Calculated properties

At the ωB97X-D3(BJ) level, the transition state of the gas-phase oxidative addition WCp2 + CH3OH → WH(CH3O)Cp2 (singlet-state reaction) shows a magnitude of the imaginary wavenumber of 1329 cm-1 and a q_Hirshfeld (first reactant fragment) of 0.08 e.
At the transition-state theory on ωB97M-V//r2SCAN+rVV10 with a CCSD(T) cluster correction level, the etch step (*Si)SiF3 + HCl(g) → *SiH + SiClF3(g) (HCl breaking the last Si-Si back bond; once the site has reacted with 2 HF) on Si(111) with every top Si atom bearing a single H (periodic surface cell, 1.15 nm² in area) (remark: r2SCAN+rVV10 missed its lab check on barriers; a higher saddle may lie on the way; other bonds change too) shows a log10 of the pseudo-first-order rate constant in s⁻¹ per free site, from the gas at 1 Torr and 25 °C of -28.0, a log10 of the pseudo-first-order rate constant in s⁻¹ per free site, from the gas at 1 Torr and 250 °C of -14.6, a log10 of the pseudo-first-order rate constant in s⁻¹ per free site, from the gas at 1 Torr and 600 °C of -7.3, a log10 of the unimolecular rate constant in s⁻¹ at 25 °C, adsorbed state to transition state of -21.7 and a log10 of the unimolecular rate constant in s⁻¹ at 250 °C, adsorbed state to transition state of -7.2.
According to r2SCAN, Mo diffusing by the vacancy mechanism in Ta4N3 (space group I4/mmm) (atomically ordered alloy, impurity substituting for tantalum and paired with a vacant tantalum site) (remark: not checked against measurements; activation energies built on it missed their lab check) has an activation energy for migration within the (001) plane of 4.67 eV, an Em (3D), upper bound of 5.00 eV and a peak energy of the highest impurity–vacancy exchange step, measured from the most strongly bound impurity–vacancy pair of 3.22 eV.
According to r2SCAN+rVV10, SiH2Cl2 adsorbed on bare MgO(100) (coverage 0.71 per nm², intact) (remark: a bond of the surface opens) has an E_def,surf of 1.30 eV, a molecular deformation energy on adsorption of 3.27 eV, an adsorbate-surface interaction energy relative to the deformed fragments of -6.02 eV, a nonlocal correlation contribution to the adsorption energy (dispersion) of -0.30 eV, a change in zero-point vibrational energy on adsorption of 0.04 eV and a highest harmonic wavenumber of the adsorbate of 2231 cm-1.
At the transition-state theory with Eckart tunneling on ωB97M-V//ωB97X-D3(BJ) level, the gas-phase ligand-exchange reaction MoO2Br2 + BCl3 → MoO2BrCl + BBrCl2 (remark: not checked against measurements) shows a log10(k∞/k_coll) at 100 °C of -12.3, a log10(k∞/k_coll) at 200 °C of -10.9, a log10(k∞/k_coll) at 300 °C of -10.0 and a log10(k∞/k_coll) at 400 °C of -9.3.
At the RPBE//r2SCAN+rVV10 level, O adsorbed on clean Ru(10-10), coverage 6.5 nm⁻² (periodic surface cell, 0.92 nm² in area) (remark: r2SCAN+rVV10 missed its lab check on level shifts; r2SCAN+rVV10's magnetism here may be an artefact) shows a vacuum level relative to the Fermi level of 5.37 eV and a change in surface work function compared with the surface before modification of 0.80 eV.
At the PBEsol level, wurtzite Al0.75Sc0.25N with O on 6.25% of the anion sites and compensating vacancies on 2.08% of the cation sites ((0001) film at -3% biaxial strain, one quasi-random Al35Sc12N45O3 cell) (remark: not checked against measurements) shows a vL along c at constant D of 9.67 km s⁻¹.
According to PBEsol, the band of the Si-O stretch of OH bonded to Si (mixed with the motion of the slab's own bonds; one mode per cell) at the reacting site after the step O-H* + SiMe3Cl → O-SiMe2Cl* + CH4 on amorphous SiO2 with a surface OH density of 4.1 nm⁻² (computational cell 1.5 nm² in area) (remark: not checked against measurements; one small patch, and a learned potential made the glass; the product may have lower forms; less sure, as it couples to atoms that were held) has an infrared intensity I⊥ (per cell, field perpendicular to the surface plane) of 45 km/mol.
At the HSE06 level, substitutional Ga on the Sn site (GaSn) in cassiterite (SnO2) (ground-state structure at each charge state q) (remark: not checked against measurements) shows a ΔE_form at ε_vol = -1.5% (hydrostatic), q = -1, EF at VBM of -78 meV, a ΔE_form at ε_vol = +1.5% (hydrostatic), q = -1, EF at VBM of 70 meV, a change in defect formation energy at -2% biaxial strain in the (001) plane for charge state -1, with the Fermi level at the VBM of -87 meV, a change in defect formation energy at +2% biaxial strain in the (001) plane for charge state -1, with the Fermi level at the VBM of 46 meV, a ΔEf (q = -1, EF = E_VBM) at -1% strain under uniaxial stress along [100] of -5 meV and a ΔEf (q = -1, EF = E_VBM) at +1% strain under uniaxial stress along [100] of 9 meV.
According to TASK on r2SCAN geometries, the I1 stacking fault on (0001) in ZnO (space group P6_3mc) (3% tensile strain normal to the plane, including the work done against the constant normal stress, periodic repeat of 51 Å) (remark: not checked against measurements) has a computed band-gap shrinkage of 0.020 eV, a ΔE_VBM (E_VBM minus that of the perfect crystal) of 0.010 eV and a conduction band offset relative to the perfect crystal (positive upward) of -0.010 eV.
According to r2SCAN, a Zn atom (bonded to 4 O; 3.58 Å from the defect) at interstitial H (charge -1; as a hydroxyl; nearest metals Ga at 2.5 Å, Ga at 2.6 Å, Ga at 2.6 Å, In at 2.7 Å and Ga at 3.4 Å) in amorphous In-Ga-Zn oxide (In:Ga:Zn = 1:2:1) (remark: not checked against measurements; a learned potential made the glass; metals trap two of the electrons, and in HSE06 such forms are almost never as stable as charge +1; includes a lasting rearrangement of the glass; without the cell's charged background, about 0.2 eV higher per unit of positive charge; with the core hole its sign may differ) has a Zn 1s BE shift (initial state only) vs. mean Zn BE of the defect-free film of -0.17 eV and an initial-state Zn 1s core-level binding energy shift relative to the same atom in the defect-free structure of 0.13 eV.
At the r2SCAN+rVV10 level, an O dangling bond backed by one Si near the amorphous SiO2/monolayer MoS2 interface (within non-crystalline SiO2, 0.5 Å from interface no. 1) (remark: one site in one model; shallow levels aren't counted; includes a wider rearrangement of the stack) shows a stable charge q (EF at the ML MoS2 VBM) of 1 e and a stable defect charge at EC − EF = 0 in 1L MoS2 of -1 e.
According to RPBE//r2SCAN+rVV10, the removal of one surface atom as HfF4(g) on rearranged, initially bare monoclinic HfO2(001) surface at an adsorbed HF coverage of 11.4 nm⁻² (periodic surface cell, 1.05 nm² in area) (remark: not checked against measurements; a rebuilt layer, which a real surface needn't reach; an upper bound) has an energy cost of removal at the easiest site found, with any ligands abstracted from the surface of 1.11 eV.
At the PBEsol level, Si-doped t-HfO2 (P42/nmc) with 6.25% cation substitution and 1.56% of O sites vacant, the vacancies left uncompensated (0 GPa, Hf30Si2O63 quasirandom supercell, single configuration) (remark: the same calculation in r2SCAN+rVV10 missed its lab check; the tetragonal cell is distorted, and is tetragonal only on average) shows an average clamped static dielectric constant of 43.1, an ε_min^S (static, smallest principal value) of 20.5, an intermediate principal clamped static permittivity ε^S of 43.3 and a highest principal static k value at fixed strain of 65.6.
According to PBEsol ΔSCF on r2SCAN+rVV10 geometries, an O atom (bonded to H and O, and to Ti of the surface) of intact adsorbed H2O2 on bare C54-TiSi2(001) (coverage 0.64 per nm²) (remark: not checked against measurements; the thin slab distorts; the surface is metastable, as it has a lower form; at best metastable, as a reacted form is lower) has a ΔEB(O 1s) relative to H2O2(g) (O bound to H and O) after adding Φ of the adsorbate-free surface of -3.98 eV.
At the HSE06 level, oxygen-deficient ferroelectric o-phase Hf0.25Zr0.75O2 (Pca2_1), uncompensated, O-site vacancy fraction 4.69% (0 GPa, Zr24Hf8O61 quasirandom supercell, single configuration, single domain, 1-axis on the long axis, 3-axis on the polarization vector as defined from cubic fluorite) (remark: not checked against measurements) shows a stiffness matrix element C11 of 356 GPa, a stiffness matrix element C22 of 383 GPa, a stiffness matrix element C33 of 351 GPa, a stiffness matrix element C23 of 120 GPa, a stiffness matrix element C13 of 102 GPa and a stiffness matrix element C12 of 140 GPa.
At the r2SCAN+rVV10 level, polar orthorhombic (Pca21) Hf0.5Zr0.5O2 with La on 12.5% of the cation sites, Ce on 6.25% of the cation sites and compensating vacancies on 3.12% of the O sites (stress-free, one quasi-random Hf13Zr13La4Ce2O62 cell) (remark: the polar phase is strongly distorted) shows a Bader charge of La (average) of 2.15 e, a Bader charge of Hf (average) of 2.72 e, a Bader charge of Zr (average) of 2.68 e, a Bader charge of Ce (average) of 2.40 e and a Bader charge of O (average) of -1.35 e.
According to PBEsol, BiLa2N (space group P4/nmm) (geometry optimized at the r²SCAN level) (remark: without dispersion, so weakly bound layers or chains may lie too far apart; it has a gap, or nearly one, in some functional, so may be no metal) has an average carrier speed at the Fermi level of 2.89 ×10⁵ m/s.
At the HSE06 level, rock-salt YS (space group Fm-3m) (geometry optimized at the r²SCAN level) shows an average carrier speed at the Fermi level of 10.7 ×10⁵ m/s.
At the PBE0-D3(BJ)/SMD//B3LYP-D4 with no outer waters level, the aqueous conversion of [Zn(OH)(H2O)5]⁺ (octahedral, singlet) to [Zn(OH)(H2O)4]⁺ (trigonal bipyramidal, singlet) (balanced by liquid water) (remark: not checked against measurements) shows a change in standard Gibbs free energy at 25 °C of -6.0 kJ mol⁻¹.
According to RPBE, the jump of one solute Co atom into a neighboring Ir vacancy in Ir (space group Fm-3m) (2.72 Å jump with fractional vector 0, 0.5, 0.5) (remark: not checked against measurements; the saddle point is unconfirmed) has a forward hop barrier of 1.36 eV.
At the ωB97M-V/SMD//B3LYP-D4 level, acid hydrolysis of the Si–C bond in the low-k organosilicate cluster model Si(OH)F2-CH3 by aqueous H3O⁺ (explicit solvation by 3 further H2O, 1 mol dm⁻³ etchant, by an associative mechanism) (remark: this method missed its lab check; the change with temperature is unreliable; probably too high, as the hydronium must stay beside the bond) shows an effective activation Gibbs energy at 80 °C (maximum rise above the lowest preceding minimum, reactants included) of 202.1 kJ mol⁻¹, a decadic logarithm of the Eyring–Polanyi rate per bond in s⁻¹ at 80 °C with etchant at 1 mol dm⁻³ of -17.0, an effective activation Gibbs energy at 160 °C (maximum rise above the lowest preceding minimum, reactants included) of 217.6 kJ mol⁻¹ and a decadic logarithm of the Eyring–Polanyi rate per bond in s⁻¹ at 160 °C with etchant at 1 mol dm⁻³ of -13.3.
According to rev-vdW-DF2, isolated C adatom on an unsupported 1T-SnS2 monolayer (remark: the same atoms are lower as another defect; not checked against measurements) has a formation energy when neutral (from graphite) of 4.01 eV.
According to PBEsol, Sb on P's site in zinc-blende InP (space group F-43m) (neutral) has an isotropic on-site force constant of Sb of 9.8 eV/Å².
According to B2GP-PLYP-D3(BJ)//ωB97X-D3(BJ), the gas-phase dissociation Ru(CO)4(NMe3) → Ru(CO)4 + NMe3 (remark: not checked against measurements) has a bond dissociation energy at 0 K of 1.18 eV.
At the CCSD(T)//ωB97X-D3(BJ) level, dissociative electron attachment to gas-phase FeS2 yielding FeS⁻ + S (remark: not checked against measurements; a ground state's spin is unsure) shows a thermodynamic threshold energy at 0 K of 0.92 eV.
According to ωB97M-V//ωB97X-D3(BJ), the gas-phase dissociative ionization e⁻ + BMe(PH3) → B(PH3)⁺ + CH3 + 2 e⁻ (remark: not checked against measurements; a ground state's spin is unsure) has a thermodynamic threshold energy at 0 K of 10.37 eV.
At the PBEsol + non-self-consistent spin-orbit coupling on rescaled r2SCAN geometries level, a free-standing 4.04 nm thick (110) film of W (space group Im-3m) (18-monolayer film, J ∥ [001], 300 K) (remark: not checked against measurements) shows a ballistic Landauer conductance per unit width at μ − EF = -0.2 eV of 46.5 G₀/nm, a ballistic Landauer conductance per unit width at μ − EF = -0.1 eV of 46.8 G₀/nm, a ballistic Landauer conductance per unit width at μ − EF = +0.1 eV of 51.0 G₀/nm and a ballistic Landauer conductance per unit width at μ − EF = +0.2 eV of 55.5 G₀/nm.
At the a collision-limit estimate on PBE0-D3(BJ) level, the gas-phase reaction Co(dmamp)3 → Co(dmamp)2 + dmamp (dmamp: 1-dimethylamino-2-methyl-2-propoxo) (remark: not checked against measurements; a ground state's spin is unsure) shows a log10(k∞,max/s⁻¹) at 200 °C of 3.0, a log10(k∞,max/s⁻¹) at 300 °C of 6.0 and a log10(k∞,max/s⁻¹) at 400 °C of 8.1.
At the r2SCAN level, an In atom (bonded to 6 O; 2.68 Å from the defect) at an O vacancy holding two H (charge 0; as two H on metals; the missing O was bonded to 2 Ga and 1 Zn; nearest metals Ga at 1.7 Å, Zn at 2.0 Å, Ga at 2.0 Å, Ga at 3.1 Å and In at 3.4 Å) in amorphous In-Ga-Zn-O (In:Ga:Zn = 1:3:2) (remark: not checked against measurements; a learned potential made the glass; with the core hole its sign may differ) shows an In 1s BE shift (initial state only) vs. mean In BE of the defect-free film of -0.61 eV and an initial-state In 1s core-level binding energy shift relative to the same atom in the defect-free structure of -0.01 eV.
According to r2SCAN+rVV10, dysprosium-doped Hf0.5Zr0.5O2 in the polar Pca2_1 phase, Dy on 6.25% of cation sites with compensating V_O on 1.56% of O sites (all stresses relaxed to zero, one SQS model Hf15Zr15Dy2O63, homogeneous (not domain-wall) switching with polar and spacer layers swapped) has an average relative displacement of anions and cations on polarization reversal of 0.535 angstrom and an effective charge of an anion over its travel of -1.96 e.
At the r2SCAN+rVV10 level, rutile TiO2 with 1 Ge for Ti in 16 formula units (stress-free, space group Fmmm) (remark: not checked against measurements) shows a CN_eff(Ge) of 6, a largest germanium shift from the ideal position of 0.00 angstrom and a largest oxygen shift from the ideal position of 0.05 angstrom.